Compound	Space group	Method	Remark	Energy of mixing from BaF2 and BaCl2 in the Pnma structure [meV/atom]
Ba4Cl5F3	Pm	DFT (PBEsol)	doubtful: the cell and its end members may not have kept one structure	19.23